Within r2SCAN+rVV10, triclinic C<sub>10</sub>H<sub>9</sub>Cl<sub>2</sub>NO<sub>3</sub> (P-1) is found to have a hole mass 2° off the a-axis of 5.0 m_0, a hole mass along an axis tilted 11° from [1−1−1] of 29 m_0 and a hole mass along an axis tilted 15° from [01−1] of 42 m_0.
Within r²SCAN, orthorhombic NiPaS<sub>3</sub>Tl (Cmcm) is found to have an a-axis hole effective mass of 1.4 m_0, a hole effective mass along the c axis of 14 m_0 and a b-axis hole effective mass of 42 m_0.